{"formula": "ordered ZrSi0.5Ge0.5", "sg": "C2/m", "xc": "optB88-vdW", "DOS within ~0.2 eV of EF [states/eV per atom]": 0.413, "average vF [10⁵ m/s]": 3.807}